First-principles data

1. NaVO₂(OH)₂ (space group P2₁2₁2₁): DFT (r2SCAN) magnetization M 0.00 μB per atom
2. Sb dissolved in Ag at 370°C under −1.5 GPa: PBEsol energies in the five-frequency model (remark: positive pressure is hydrostatic tension) activation energy Ea of the impurity diffusion coefficient 1.71 eV
3. Na₅GdO₄ (space group Pmmn): DFT (r2SCAN) formation energy from the elements -1.92 eV atom⁻¹
4. chalcopyrite In₀.₅Ga₀.₅P (space group I4̄2d): hybrid DFT (HSE06) theoretical band-gap energy 2.04 eV; vs measured: In0.5Ga0.5P (phase not stated): band gap = 1.8 eV
5. NaNbO(SeO₃)₂ (space group Cmc2₁): r2SCAN+rVV10 formation energy from the elements -1.73 eV atom⁻¹
6. NC–Si–O–Si–Br dimers at +0.5% strain: VASP (PBE, initial state) core-level shift (CLS) of N 1s -0.77 eV, Si 2p core-level shift of the left atom 0.80 eV
7. CaInI3 (space group Cmcm): hybrid DFT (HSE06) theoretical smallest direct band-gap energy Eg,dir 3.84 eV, mass per unit volume 4.35 g cm⁻³
8. Ag(100)/MgO/NiO heterostructure at a strain of +1.5%: VASP (PBE+U) E_vac − EF 3.79 eV, ordering energy (ΔE_ord) 42.0 meV, W_sep 0.367 J m⁻²
9. Si with 5% Ge, doped with 10^16.1 cm⁻³ B, grown at 700 °C: VASP (PBEsol) (remark: an upper limit) log10 of the compensating charge concentration in cm⁻³ 12
10. Au3I2Cl (space group Cmme): hybrid DFT (HSE06) theoretical band-gap energy 2.17 eV
11. HfO2: polar orthorhombic HfO2 with 1 Al added, and 1 Hf and 2 O removed, in charge state +1, structure f793d2: DFT (r2SCAN) energy relative to the initial configuration -0.25 eV
12. Na5(N3)Cl4 (space group C2/m): a fit to the RPA's screening (on r2SCAN's bands) range-separation parameter μ 1.26 Å⁻¹
13. Ti2Cd2N (space group P-3m1): DFT (r2SCAN) formation energy from the elements -0.91 eV atom⁻¹
14. HfCl₂F₂ (space group I4/mmm): r2SCAN+rVV10 CBM effective mass 1.17 m0
15. BaNi₁₂Be₆ (space group R3̄m): DFT (r2SCAN) mass per unit volume 6.99 g cm⁻³, signed distance to the hull of all other phases (positive above) 177 meV per atom, E_coh per atom 4.36 eV atom⁻¹, D(EF) 0.52 per eV per atom
16. NaCaYCl₆ (space group R3): r2SCAN+rVV10 atomic volume 27.6 Å³ per atom
17. Ba₃Lu₂O₅Se (space group P4/mmm): DFT (r2SCAN) mass per unit volume 7.10 g cm⁻³, signed distance to the hull of all other phases (positive above) 0 meV per atom, E_coh per atom 6.08 eV atom⁻¹
18. Ba₂Pd₂P₂H (space group P2₁), (110) face: DFT (r2SCAN) specific surface energy 0.53 J m⁻²
19. LiMgHfPd (space group P4/nmm): DFT (r2SCAN) magnetization M 0.00 μB per atom
20. 1.5 µm of Ga2AsP, doped to 1e15 cm⁻³: VASP (mBJ) (remark: an upper limit) log₁₀ tunnelling current density at breakdown -20 A/cm²
21. Ni₃Al₂Si (space group P2₁2₁2₁): DFT (r2SCAN) formation energy from the elements -0.61 eV atom⁻¹
22. HfGeO4 (space group I41/a): hybrid DFT (HSE06) theoretical band-gap energy 6.25 eV
23. Zr₂HgBiN (space group P3̄m1), (0001) face: DFT (r2SCAN) specific surface energy 0.07 J m⁻²
24. cation-first GaInPSb/InAs interface with InAs under −0.5% strain: DFT (PBEsol) strain magnitude in the barrier 1.17 %
25. Ba₂SnP₂ (space group Pnma): r2SCAN+rVV10 mass per unit volume 4.35 g cm⁻³, signed distance to the hull of all other phases (positive above) 86 meV per atom, E_coh per atom 3.97 eV atom⁻¹
26. zirconium monotelluride (space group P4/nmm): DFT (PBE) formation energy from the elements -0.87 eV atom⁻¹
27. CuGa₃S₅ (space group C2): DFT (r2SCAN) magnetization M 0.00 μB per atom
28. UAsSe (space group P4/nmm): DFT (r2SCAN) mass per unit volume 9.37 g cm⁻³, signed distance to the hull of all other phases (positive above) -77 meV per atom, E_coh per atom 4.96 eV atom⁻¹, D(EF) 0.54 per eV per atom; vs measured: density = 9.831 g/cm³ (PbFCl type, X-ray diffraction)
29. Pb2BiF7 (space group Imm2): DFT (r2SCAN) atomic volume 15.2 Å³ per atom
30. BaLaCuO₄ (space group I4mm), V_{O}⁰: DFT (PBEsol) ΔM_tot per vacancy 0.00 μB
31. RbInW2O8 (space group P-3m1): hybrid DFT (HSE06) theoretical band-gap energy 6.32 eV
32. Cs₃W₂Mo₄As₆ (space group I4/mmm), (001) face, a different cut: DFT (r2SCAN) specific surface energy 0.83 J m⁻²